1. monoclinic P21/c Hf₀.₅Zr₀.₅O₂ co-doped with Al (12.5%) and Ta (12.5%) on the cation sublattice, zero external stress, random alloy modelled by one Hf₁₂Zr₁₂Al₄Ta₄O₆₄ SQS: HSE06 on r2SCAN+rVV10 geometries (remark: not checked against measurements) total energy relative to the ferroelectric orthorhombic phase (Pca21) -66.8 meV per formula unit
2. non-polar Pbcn phase of HfO₂ with 3.12% of the cations replaced by La and 3.12% by Ta, zero external stress, random alloy modelled by one Hf₃₀LaTaO₆₄ SQS: DFT (LDA) (remark: not checked against measurements) total energy relative to the ferroelectric orthorhombic phase (Pca21) 108.6 meV per formula unit
3. tetragonal (P42/nmc) Hf0.5Zr0.5O2 with Fe on 18.8% of the cation sites and compensating vacancies on 4.69% of the O sites, stress-free, one quasi-random Hf13Zr13Fe6O61 cell: DFT-PBEsol (remark: the same calculation in r2SCAN+rVV10 missed its lab check; the tetragonal cell is distorted, and is tetragonal only on average) total energy relative to the ferroelectric orthorhombic phase (Pca21) -22.3 meV per formula unit
4. tetragonal (P42/nmc) HfO2 with Sc on 12.5% of the cation sites and Nb on 12.5% of the cation sites, stress-free, one quasi-random Hf24Sc4Nb4O64 cell: DFT-PBEsol (remark: the same calculation in r2SCAN+rVV10 missed its lab check) total energy relative to the ferroelectric orthorhombic phase (Pca21) 54.7 meV per formula unit
5. non-polar Pbcn phase of Hf₀.₅Zr₀.₅O₂ with 3.12% of the cations replaced by Y and 3.12% by Ta, zero external stress, random alloy modelled by one Hf₁₅Zr₁₅YTaO₆₄ SQS: DFT-r2SCAN (remark: not checked against measurements) total energy relative to the ferroelectric orthorhombic phase (Pca21) 40.4 meV per formula unit
6. non-polar Pbcn phase of Hf₀.₅Zr₀.₅O₂ with 6.25% of the cations replaced by In and 6.25% by Ta, zero external stress, random alloy modelled by one Hf₁₄Zr₁₄In₂Ta₂O₆₄ SQS: DFT (LDA) (remark: not checked against measurements) total energy relative to the ferroelectric orthorhombic phase (Pca21) 121.4 meV per formula unit
7. Sn-doped monoclinic ZrO₂ (P21/c) with 25% of cation sites substituted, zero external stress, random alloy modelled by one Zr₂₄Sn₈O₆₄ SQS: r2SCAN+rVV10 (remark: not checked against measurements) total energy relative to the ferroelectric orthorhombic phase (Pca21) -26.7 meV per formula unit
8. antipolar Pbca phase of HfO₂ with 6.25% of the cations replaced by La, another 3.12% by Ce and 1.56% of the O atoms removed for charge compensation, zero external stress, random alloy modelled by one Hf₂₉La₂CeO₆₃ SQS: r2SCAN+rVV10 (remark: not checked against measurements) total energy relative to the ferroelectric orthorhombic phase (Pca21) -10.4 meV per formula unit
9. P42/nmc tetragonal Hf₀.₅Zr₀.₅O₂, Bi on 12.5% of cation sites, compensating O vacancies on 3.12% of O sites, zero external stress, random alloy modelled by one Hf₁₄Zr₁₄Bi₄O₆₂ SQS: DFT-r2SCAN (remark: the same calculation in r2SCAN+rVV10 missed its lab check; the tetragonal cell is distorted, and is tetragonal only on average) total energy relative to the ferroelectric orthorhombic phase (Pca21) -6.0 meV per formula unit
10. P42/nmc tetragonal ZrO₂, Al on 12.5% of cation sites, compensating O vacancies on 3.12% of O sites, zero external stress, random alloy modelled by one Zr₂₈Al₄O₆₂ SQS: DFT-PBEsol (remark: the same calculation in r2SCAN+rVV10 missed its lab check; the polar phase is strongly distorted; the tetragonal cell is distorted, and is tetragonal only on average) total energy relative to the ferroelectric orthorhombic phase (Pca21) -31.6 meV per formula unit
11. m-HfO₂ (P21/c) with 12.5 cat.% Ce clustered on adjacent cation sites, Hf₂₈Ce₄O₆₄ supercell, zero stress: HSE06 on r2SCAN+rVV10 geometries (remark: not checked against measurements) total energy relative to the ferroelectric orthorhombic phase (Pca21) -43.2 meV per formula unit
12. Ti-doped monoclinic Hf₀.₅Zr₀.₅O₂ (P21/c) with 18.8% of cation sites substituted, zero external stress, random alloy modelled by one Hf₁₃Zr₁₃Ti₆O₆₄ SQS: DFT-r2SCAN (remark: not checked against measurements) total energy relative to the ferroelectric orthorhombic phase (Pca21) -65.0 meV per formula unit
13. Hf₀.₅Zr₀.₅O₂ in the centrosymmetric orthorhombic Pbcn structure with lanthanum substituting for 12.5% of the cations and fluorine for 6.25% of the anions, zero external stress, random alloy modelled by one Hf₁₄Zr₁₄La₄O₆₀F₄ SQS: DFT-r2SCAN (remark: not checked against measurements) total energy relative to the ferroelectric orthorhombic phase (Pca21) 27.5 meV per formula unit
14. antipolar orthorhombic (Pbca) ZrO2 with La on 12.5% of the cation sites and compensating vacancies on 3.12% of the O sites, with the dopants filling adjacent cation planes in turn, normal to the polar phase's b axis, Zr₂₈La₄O₆₂ supercell, zero stress: HSE06 on r2SCAN+rVV10 geometries (remark: not checked against measurements) total energy relative to the ferroelectric orthorhombic phase (Pca21) -2.2 meV per formula unit
15. Al,Ga-codoped t-Hf₀.₅Zr₀.₅O₂ (P42/nmc) with 6.25% Al and 6.25% Ga on the cation sublattice and 3.12% of O sites vacant for charge compensation, zero external stress, random alloy modelled by one Hf₁₄Zr₁₄Al₂Ga₂O₆₂ SQS: r2SCAN+rVV10 (remark: this method missed its lab check; the polar phase is strongly distorted; the tetragonal cell is distorted, and is tetragonal only on average) total energy relative to the ferroelectric orthorhombic phase (Pca21) -29.9 meV per formula unit
16. Sn-doped monoclinic ZrO₂ (P21/c) with 6.25% of cation sites substituted, zero external stress, random alloy modelled by one Zr₃₀Sn₂O₆₄ SQS: DFT (LDA) (remark: not checked against measurements) total energy relative to the ferroelectric orthorhombic phase (Pca21) -34.6 meV per formula unit